Computed values

Within HSE06 hybrid DFT, vanadium on Mo's site beside O on Se's site in free-standing monolayer 2H-MoSe2 is found to have a thermodynamically stable charge state with the Fermi level at mid-gap of -1 e, a maximum stable defect charge q_max of 0.00 e and a lowest thermodynamically stable charge state of -1 e.
a Si vacancy defect near the (001) Si/HfSiO₄ interface (in Si, 3.1 Å from interface 1 (upper Si(001) face in contact with HfSiO₄), site coordinated by 4 Si) was studied in r2SCAN meta-GGA (remark: one site in one model; a nearby site is lower; a lower state of another sort isn't counted; includes a wider rearrangement of the stack; the defect moves or rebonds away from this site; the same calculation in HSE06 missed its lab check), where its defect effective U parameter centered on charge state -1 equals 0.51 eV.
Within rev-vdW-DF2, the reaction IrCl(CO)3* → IrCl(CO)2* + CO* on Si-terminated IrSi(011) (axes b < a < c) precovered with 7.6 I per nm² (1.57 nm² of surface per periodic cell) (remark: this method missed its lab check on clean surfaces' barriers; no saddle was found on the path; it binds differently on the clean surface) is found to have a coverage-induced shift of the proposed path's energy maximum (vs. clean surface, gas-phase reference) of 3.04 eV.
Within GGA-PBEsol, Cr_Ag-v_Ag in face-centered cubic Ag (in the energetically most favorable arrangement on its migration route) (remark: a rival form or path lies close; this method missed its lab check) is found to have a V_rel of -6.4 Å3.